First-principles data

[PBEsol on HSE06 geometries] Si, Fe substitutional (Fe_Si), charge 0, spin 2, about Cs symmetry, nucleus: Si with 3 Si at 2.33 to 2.37 Å and 1 Fe at 2.39 Å, 2.39 Å from the atom with the most spin, mean of 2 alike (remark: not a gapped ground state in this method; the isotropic part lacks core polarization): ²⁹Si isotropic hyperfine coupling constant = -1.32 MHz, axial component b of the ²⁹Si hyperfine tensor (A∥ = a + 2b) = -2.72 MHz